{"compound": "KYHgSe3", "space_group": "Cmcm", "method": "r2SCAN", "r2SCAN Eg w/o SOC [eV]": 1.74}